First-principles data

AgAl<sub>7</sub> in Fmmm / DFT-r2SCAN / states at the Fermi level per eV per atom of its element (Ag 4d): 0.088 / states at the Fermi level per eV per atom of its element (Al 3p): 0.25